First-principles data

We ran r²SCAN on Sn-doped AlSb (F-43m, 2.7×10²⁰ cm⁻³, 1.56% of Al sites substituted) (periodic array of neutral dopants, at the undoped r2SCAN+rVV10 lattice, no spin-orbit coupling) (remark: not checked against measurements) and found that its VBM shift upon doping, with host-core alignment is -0.011 eV, its remaining spectral weight at the top of the valence band is 100 % and its Sn contribution to the valence band maximum is 0.4 %.

When an O atom (bonded to 3 Ga at 1.86 to 1.90 Å) in amorphous Ga-Zn mixed oxide with a molar Ga-to-Zn ratio of 1:1 (defect-free, quenched sample 6) is calculated with HSE06 on r2SCAN geometries (remark: such values missed their lab check; a learned potential made the glass), the ¹⁷O QCC (C_Q) is 5.90 MHz.

We ran transition-state theory on HSE06-D3(BJ)//r2SCAN+rVV10 with a ωB97M-V cluster correction on the reaction Si-H* + FeCp2 → Si-Fe(C5H5)* + CpH (ligand exchange on a hydrogen-ended surface) on Si(100)-(2×1):H, one H per surface dimer atom (1.18 nm² cell) (remark: not checked against measurements; a spin crossing wasn't calculated; the products lie above the transition state) and found that its log₁₀ of the first-order rate constant for reaction from the adsorbed state, in s⁻¹, at 100 °C is -18.2, its log₁₀ of the first-order rate constant for reaction from the adsorbed state, in s⁻¹, at 200 °C is -11.5, its log₁₀ of the first-order rate constant for reaction from the adsorbed state, in s⁻¹, at 300 °C is -7.2 and its log₁₀ of the first-order rate constant for reaction from the adsorbed state, in s⁻¹, at 400 °C is -4.1.

When aq. H₂O₂ oxidation of GeH(OH)₂-SiH₃ (Ge-Si bond, SiGe cluster model) (3 further explicit waters, etchant at 1 mol/L, a second alternative to the lowest path found, multistep oxidation) is calculated with ωB97M-V/SMD//B3LYP-D4 (remark: this method missed its lab check; rough, as a constrained structure stands in for a saddle; ωB97M-V's barriers for Ge and SiGe are far above those from measured etch rates), the Δ‡G at 25 °C (greatest increase from the reactants or any preceding local minimum) is 87.9 kJ mol⁻¹.

We ran r2SCAN+rVV10 on polar orthorhombic Hf₀.₅Zr₀.₅O₂ (space group 29) with cation-site Tb at 6.25% and compensating O vacancies on 1.56% of the O sublattice (stress-free, one quasi-random Hf15Zr15Tb2O63 cell, uniform polarization reversal through the tetragonal structure) (remark: not checked against measurements) and found that its ferroelectric switching barrier is 48.5 meV per formula unit, its end-point energy difference of the switching path (final minus initial) at fixed dopant arrangement is 19.7 meV per formula unit and its half of the polarisation reversal 2P_s along the c-axis is 48.8 μC/cm2.

When CCHNH adsorbed on the Co/Si-terminated CoSi₂(110) surface is calculated with RPBE//rev-vdW-DF2 (remark: the same calculation in rev-vdW-DF2 missed its lab check), the formation energy referenced to gas-phase CH₄, NH₃ and H₂ is 3.62 eV.

We ran r²SCAN on Cr_Al in RuAl (Pm3̄m) (remark: not checked against measurements) and found that its heat of solution of chromium (references: bulk Cr and bulk Al) is 1.36 eV.

When Mnᵢ in zinc-blende Si₀.₅Ge₀.₅ (an ordered alloy, charge +1, spin 2, about C3v symmetry, nucleus: Si with 4 Ge at 2.39 to 2.46 Å and 1 Mn at 2.52 Å, 2.52 Å from the atom with the most spin, mean of 3 alike) is calculated with HSE (remark: the isotropic part lacks core polarization), the weakest principal silicon-29 hyperfine coupling is 4.53 MHz, the ²⁹Si principal hyperfine coupling constant (intermediate in magnitude) is 4.82 MHz and the ²⁹Si A-tensor eigenvalue of greatest magnitude is 7.37 MHz.